Q: What does HSE06@PBE give for the (1 1 0) face of HZO [I41/a, #88] (7.1 Å thick)?
A: The VBM depth below vacuum is 7.0 eV.